At the DFT (PBEsol) level, Mg2AuAg in No. 225 shows a ΔH_f of -0.44 eV per atom. According to DFT (PBEsol), molybdenum incorporated on the aluminum sublattice (Mo_Al) in A15 V3Al (25% Mo substitution) has a lattice parameter along the a axis of 4.754 Å, an avg. dopant–NN distance (12 neighbors) of 2.667 Å and a ΔV_atom/V_atom of 0.148 %. At the HSE06 hybrid DFT level, neutral antisite platinum on the palladium sublattice (Pt_Pd) in ScPt5Pd2 in No. 139 (32-atom supercell) shows a D(E) averaged from about 0.4 eV below to about 0.4 eV above E_F of 0.669 states/eV per atom. According to HISS+SOC, the (010) PbCd3S4 surface in No. 8 (slab thickness = 10.5 Å) has a CBM depth below vacuum of 3.38 eV. According to GAM, the (11-20) FeCo4Ni3 surface in No. 160 (slab thickness = 4.9 Å) (remark: doubtful: it includes the strain energy of another functional's geometry) has a surface formation energy of 2.52 J/m2. At the DFT (PBEsol) level, the (001) Nb6WMo5 surface in No. 71 (slab thickness = 13.6 Å) shows a vacuum work function of 4.59 eV. According to WC, the (110) surface of Ba3SrCa2 in P4/mmm (13.2 Å film) has a D(E) averaged from about 0.2 eV below to about 0.2 eV above E_F of 1.188 states/eV per atom. According to HSE06 hybrid DFT, the (100) Ba4SbTe2Br surface in No. 139 (slab thickness = 13.8 Å) has an avg. NN distance r_NN of 3.407 Å, a separation of the film's two opposite outermost atomic planes of 10.65 Å and a smallest interatomic separation of 3.324 Å. At the r2SCAN+SOC level, the (100) Pd7Cu5 surface in No. 12 (slab thickness = 3.6 Å) (remark: doubtful: it includes the strain energy of another functional's geometry) shows a surface formation energy of 1.82 J/m2. At the r2SCAN meta-GGA level, LuGaB2O5N in No. 1 (distant pair) shows a net spin magnetization integrated over the cell of 2 μB, a maximum spin magnetic moment on a single atom of 0.506 μB and an E_int of the pair (< 0 for attraction) of -0.017 eV. According to WC, K3WS4 in No. 217 has a D(E) averaged from about 0.2 eV below to about 0.2 eV above E_F of 0.651 states/eV per atom. At the DFT-LDA level, the (100) Rh5Al surface in No. 65 (slab thickness = 11.3 Å) (remark: doubtful: it includes the strain energy of another functional's geometry) shows a surface formation energy of 2.80 J/m2. At the vdW-DF2 level, the (10-10) Mg3RuPd2Sn3 surface in No. 189 (slab thickness = 13.1 Å) shows a calculated electronic band gap of 0.00 eV. At the DFT-LDA level, the (010) surface of CsVO3 in Pbcm (18.2 Å film) shows a calculated electronic band gap of 2.77 eV. As measured, bulk CsVO3 (Pbcm) has an optical gap of 3.37 eV (powder, indirect, Tauc plot). At the r2SCAN meta-GGA level, the (11-20) ZnReF6 surface in No. 148 (slab thickness = 10.3 Å) shows a maximum spin magnetic moment on a single atom of 1.746 μB. According to SevenNet-l3i5 (machine-learned potential), the (110) Sc2Zr2Ag surface in No. 139 (slab thickness = 9.0 Å) has a surface formation energy of 0.84 J/m2. At the SevenNet-0 (machine-learned potential) level, N substituting for O (3-fold site) in SrCu2O3 in Cmmm (1 in 18) shows a substitution energy E_sub of 3.34 eV. According to r2SCAN meta-GGA, the (100) SrAg2GaS4 surface in No. 121 (slab thickness = 16.8 Å) has a vacuum work function of 6.20 eV. According to HSE06 hybrid DFT, a neutral aluminum vacancy (V_Al) (9-fold site) in La2Zn2Al3 in No. 11 (28-atom supercell) has a D(E) averaged from about 0.4 eV below to about 0.4 eV above E_F of 0.436 states/eV per atom. According to r2SCAN meta-GGA, BaCa2Zn2Ga2 in R-3m has a volume of 26.8 Å³/atom. According to HSE06 hybrid DFT, SrCaMg4O6 in No. 5 has a Ca–neighbour distance averaged over the 6 closest atoms of 2.329 Å and a Mg–neighbour distance averaged over the 6 closest atoms of 2.217 Å. According to HSE06 hybrid DFT, iron incorporated on the nickel sublattice (Fe_Ni) in ZrNi2Si2 in No. 139 (substitution level 1/10) has a substitution energy E_sub of 1.66 eV. According to PET-OMat-S+D3(BJ) (machine-learned potential), Bi3Sb3S2Te7 in No. 1 (remark: doubtful) has a K_0 of 37 GPa. According to DFT-LDA, neutral antisite silver on the lanthanum sublattice (Ag_La) in LaAg5 in No. 216 (La-rich limit, 24-atom supercell) (remark: doubtful: it includes the strain energy of another functional's geometry) has a defect formation enthalpy ΔH_f of 3.26 eV. At the PET-OMat-S (machine-learned potential) level, a neutral zirconium vacancy (V_Zr) (12-fold site) in Zr3Ni4Si4 in No. 71 (33-atom supercell, elemental reference states) shows a defect formation enthalpy ΔH_f of 3.83 eV. At the r2SCAN meta-GGA level, Lu substituting for Ag in AgInTe2 in I-42d (1 in 8) shows a substitution energy E_sub of -0.46 eV. According to HSE06 hybrid DFT, lutetium incorporated on the strontium sublattice (Lu_Sr) in rocksalt SrO in No. 225 (substitution level 1/16) (remark: doubtful: it includes the strain energy of another functional's geometry) has a substitution energy E_sub of 0.21 eV. At the HISS+SOC level, the (010) surface of CdTe in Pbca (18.4 Å film) (remark: doubtful: it includes the strain energy of another functional's geometry) shows a surface formation energy of 0.18 J/m2. According to SCAN, B3AlNAs3 in Amm2 (remark: doubtful: it includes the strain energy of another functional's geometry) has a ΔH_f of -0.23 eV per atom. At the DFT (PBEsol) level, tin incorporated on the gallium sublattice (Sn_Ga) (site 1 of 2) in FeIr4ZnGa2 in No. 123 (substitution level 1/8) shows a substitution energy E_sub of 1.03 eV. At the HSE06 hybrid DFT level, Pb2SSe in No. 65 shows a lattice parameter along the a axis of 8.581 Å, a cell length b of 12.15 Å and a unit cell dimension c of 8.585 Å. At the SevenNet-0 (machine-learned potential) level, BaY2O4 in No. 227 shows a K_0 of 100 GPa.